1. Fe5Ga [Cmmm]: DFT (r2SCAN) volume 12.1 Å³/atom
2. BAsF<sub>6</sub> [P6<sub>3</sub>/mmc, hexagonal]: r²SCAN+rVV10 density ρ 2.75 g/cc, signed distance to the hull of all other phases (positive above) 257 meV per atom, atomization energy per atom 4.23 eV/atom
3. Al<sub>9</sub>P [Pmm2, orthorhombic]: DFT (r2SCAN) computed VBM–CBM gap 0.00 eV
4. perovskite ZrBaS<sub>3</sub>: G0W0 from r²SCAN (with r²SCAN's spin-orbit coupling added) computed minimum direct band gap (G0W0+SOC) 2.02 eV, computed energy of the minimum direct gap above E<sub>g</sub> in G₀W₀ with SO coupling 0.00 eV
5. Mn5Ni5Ga2 [Amm2]: DFT (r2SCAN) incompressibility 134 GPa
6. IrPt<sub>2</sub>O<sub>6</sub> [P-3m1, trigonal]: DFT (r2SCAN) (remark: the magnetic order is undecided) max. atomic moment 0.16 μB, μ_0M_s 0.04 T, Fermi-level spin polarization magnitude 0.00 %, lowest energy among non-FM spin configurations, referenced to FM 0.0 meV per magnetic atom
7. ZrYAsS<sub>5</sub> [P2<sub>1</sub>2<sub>1</sub>2<sub>1</sub>, orthorhombic]: r²SCAN+rVV10 volume 20.5 Å³/atom
8. AuCs<sub>2</sub>I [Fm-3m, cubic], start: r²SCAN: GW (G0W0 from r²SCAN) computed VBM–CBM gap 4.92 eV
9. Hf<sub>7</sub>Si [Pca2<sub>1</sub>, orthorhombic]: DFT (r2SCAN) volume 21.0 Å³/atom
10. VFeLa<sub>2</sub>O<sub>6</sub> [C2/m, monoclinic], start: HSE06: spin-polarised G0W0 from HSE06 energy of the lowest unoccupied d state relative to the CBM (G0W0 on HSE06) 0.00 eV
11. Cu<sub>2</sub>Sr<sub>3</sub>O<sub>4</sub> [Cmcm, orthorhombic]: DFT (r2SCAN) volume 14.9 Å³/atom
12. Co2Rh3 [P-3m1], (01-12) surface: DFT (r2SCAN) surface formation energy 2.10 J m-2